Calculated properties

## EuAu2Si2 [I4/mmm, #139]
DFT (r2SCAN) results
sizes of spin moments (with spin-orbit coupling, Eu): 6.72 μB

## TaMnFeCo [F-43m, #216]
DFT (r2SCAN) results
sizes of spin moments (with spin-orbit coupling, Ta): 0.34 μB
sizes of spin moments (with spin-orbit coupling, Mn): 3.31 μB
sizes of spin moments (with spin-orbit coupling, Fe): 1.38 μB
sizes of spin moments (with spin-orbit coupling, Co): 1.21 μB
net spin moment (with spin-orbit coupling): 5.10 μB per formula unit

## Ca2Fe3Sb(PO4)6 [R3, #146]
r²SCAN+U results
sizes of spin moments (with spin-orbit coupling, Fe): 4.04 μB
net spin moment (with spin-orbit coupling): 5.00 μB per formula unit

## VSb(SeO3)4 [P21/c, #14]
DFT (r2SCAN) results
sizes of spin moments (with spin-orbit coupling, V): 1.51 μB
net spin moment (with spin-orbit coupling): 2.00 μB per formula unit

## Cs2Pa3OsO12 [R-3m, #166]
DFT (r2SCAN) results
sizes of spin moments (with spin-orbit coupling, Os): 0.37 μB
net spin moment (with spin-orbit coupling): 0.91 μB per formula unit

## Mn2RhPt5 [Pbam, #55]
DFT (r2SCAN) results
sizes of spin moments (with spin-orbit coupling, Mn): 3.99 μB
sizes of spin moments (with spin-orbit coupling, Rh): 0.14 μB
net spin moment (with spin-orbit coupling): 8.66 μB per formula unit

## Ta6FeGa [Pm-3, #200]
DFT (r2SCAN) results
sizes of spin moments (with spin-orbit coupling, Fe): 2.27 μB

## Ra2ScNpO6 [Fm-3m, #225]
DFT (r2SCAN) results
sizes of spin moments (with spin-orbit coupling, Np): 1.69 μB